First-principles data

crystal  system  functional  remark  result
bare tetragonal SrTiO3(001), TiO2-ended  ordered monolayer of the phosphonic acid C6H7O3P (R-PO(OH)2 → RPO3H* + H*, R = phenyl, H* on a surface anion), 2.2 molecules per nm², 2 per cell  BEEF-vdW on rev-vdW-DF2 geometries  this kind of calculation missed its lab check; such changes were mostly too negative  work function change upon coating (vacuum level shift, no band bending) -0.76 eV
bare GaN(10-10)  ordered monolayer of the alcohol C8H18O (R-OH → RO* + H*, R = octyl, H* on a surface anion), 4.06 molecules per nm², 2 per cell  r2SCAN+rVV10 on rev-vdW-DF2 geometries  this kind of calculation missed its lab check; such changes were mostly too negative  work function change upon coating (vacuum level shift, no band bending) -0.25 eV
uncoated wurtzite-phase ZnO (10-10)  ordered monolayer of the carboxylic acid C5H10O2 (R-COOH → RCOO* + H*, R = butyl, H* on a surface anion), packing density 3.98 molecules/nm², 2 per supercell  r2SCAN+rVV10 on rev-vdW-DF2 geometries  this kind of calculation missed its lab check; such changes were mostly too negative  work function change upon coating (vacuum level shift, no band bending) -0.49 eV
bare MgO(100)  ordered monolayer of the sulfonic acid C18H38O3S (R-SO3H → RSO3* + H*, R = octadecyl, H* on a surface anion), 3.25 molecules per nm², 2 per cell  rev-vdW-DF2  this kind of calculation missed its lab check; such changes were mostly too negative  work function change upon coating (vacuum level shift, no band bending) 1.00 eV
bare (111)-oriented aluminum surface  ordered monolayer of the phosphonic acid C2H7O3P (R-PO(OH)2 → RPO3H* + ½ H2, R = ethyl), packing density 4.15 molecules/nm², 2 per supercell  optB88-vdW on rev-vdW-DF2 geometries  this kind of calculation missed its lab check; such changes were mostly too negative; noisy by about 0.05 eV; a thicker slab binds a little more weakly  work function difference (coated minus uncoated) -1.82 eV
bare Ir(111)  ordered monolayer of the phosphonic acid C6H7O3P (R-PO(OH)2 → RPO3* + H2, R = phenyl), 3.93 molecules per nm², 2 per cell  rev-vdW-DF2  this kind of calculation missed its lab check; such changes were mostly too negative  work function difference (coated minus uncoated) -1.90 eV
bare (0001)-oriented cobalt surface  ordered monolayer of the phosphonic acid C12H24F3O3P (R-PO(OH)2 → RPO3H* + ½ H2, R = 12,12,12-trifluorododecyl), packing density 4.76 molecules/nm², 1 per supercell  BEEF-vdW on rev-vdW-DF2 geometries  this kind of calculation missed its lab check; such changes were mostly too negative  work function difference (coated minus uncoated) -0.26 eV
bare RuO2(110)  ordered monolayer of the thiol C18H38S (R-SH → RS* + H*, R = octadecyl, H* on a surface anion), 5.1 molecules per nm², 2 per cell  optB88-vdW on rev-vdW-DF2 geometries  this kind of calculation missed its lab check; r2SCAN+rVV10's magnetism here may be an artefact; such changes were mostly too negative; noisy by about 0.05 eV; without spin, though the layer may be magnetic  work function difference (coated minus uncoated) -2.07 eV
bare (110)-oriented tantalum surface  ordered monolayer of the sulfonic acid C6H6O3S (R-SO3H → RSO3* + ½ H2, R = phenyl), packing density 5.21 molecules/nm², 2 per supercell  r2SCAN+rVV10 on rev-vdW-DF2 geometries  this kind of calculation missed its lab check; such changes were mostly too negative; a packing with broken molecules is lower, so the layer may not last  work function difference (coated minus uncoated) -3.11 eV
bare (110)-oriented RuAl surface  ordered monolayer of the amine C18H39N (R-NH2 → RNH2*, R = octadecyl), packing density 5.32 molecules/nm², 2 per supercell  optB88-vdW on rev-vdW-DF2 geometries  this kind of calculation missed its lab check; r2SCAN+rVV10's magnetism here may be an artefact; such changes were mostly too negative; noisy by about 0.05 eV; its size may be too small, as electrons may leak into the layer  work function difference (coated minus uncoated) -3.19 eV